zinc-blende-type Al<sub>0.75</sub>Sc<sub>0.25</sub>N alloyed with Zr, with cation-site fractions of 12.5% Zr and 4.17% compensating vacancies, cell and ions relaxed to zero stress, single Al<sub>28</sub>Sc<sub>12</sub>Zr<sub>6</sub>N<sub>48</sub> SQS cell by HSE06 on r2SCAN+rVV10 geometries (remark: this method missed its lab check) → calculated energy band gap (counting any defect levels) 2.61 eV
polar orthorhombic (Pca21) Hf<sub>0.5</sub>Zr<sub>0.5</sub>O<sub>2</sub> with Ce on 12.5% of the cation sites, (111) film, ε<sub>xx</sub> = ε<sub>yy</sub> = 0%, single SQS cell (Hf<sub>14</sub>Zr<sub>14</sub>Ce<sub>4</sub>O<sub>64</sub>) by DFT (LDA) (remark: not checked against measurements) → calculated energy band gap (counting any defect levels) 2.07 eV
polar orthorhombic (Pca21) ZrO2 with Sc on 3.12% of the cation sites and Cl on 1.56% of the anion sites, stress-free, one quasi-random Zr31ScO63Cl cell by DFT (LDA) (remark: not checked against measurements) → calculated energy band gap (counting any defect levels) 3.84 eV
MoSe<sub>2</sub>/MoSe<sub>2</sub>/WSe<sub>2</sub> trilayer (bottom to top) with AbA CaC AbA stacking, site letters run upward, cations lowercase and anions uppercase, layers constrained to equal in-plane lattice constants by HSE06 on r2SCAN+rVV10 geometries (remark: not checked against measurements) → calculated energy band gap 1.61 eV
Al-doped monoclinic HfO<sub>2</sub> (P21/c) with Al on 6.25% of cation sites and charge-compensating vacancies on 1.56% of O sites, epitaxially strained to the (111) plane of the polar phase at +2% biaxial strain, in its own lowest-energy orientation, single Hf<sub>30</sub>Al<sub>2</sub>O<sub>63</sub> SQS by DFT-PBEsol (remark: not checked against measurements) → calculated energy band gap (counting any defect levels) 3.91 eV
antipolar Pbca phase of ZrO<sub>2</sub> with 9.38% Ce substitution on the cation sublattice, cell and ions relaxed to zero stress, single Zr<sub>29</sub>Ce<sub>3</sub>O<sub>64</sub> SQS cell by DFT-r2SCAN (remark: not checked against measurements) → calculated energy band gap (counting any defect levels) 2.41 eV
polar o-Hf<sub>0.5</sub>Zr<sub>0.5</sub>O<sub>2</sub> with 6.25% of the cations replaced by Al and 1.56% of the O sites left vacant as compensation, (111) film, ε<sub>xx</sub> = ε<sub>yy</sub> = -2%, single SQS cell (Hf<sub>15</sub>Zr<sub>15</sub>Al<sub>2</sub>O<sub>63</sub>) by HSE06 on r2SCAN+rVV10 geometries (remark: not checked against measurements; the polar phase is strongly distorted) → calculated energy band gap (counting any defect levels) 5.26 eV
180°-twisted SnS<sub>2</sub> bilayer with AbC AcB stacking, stacking notation starts at the bottom, capitals mark anions by DFT (LDA) (remark: not checked against measurements) → calculated energy band gap 1.30 eV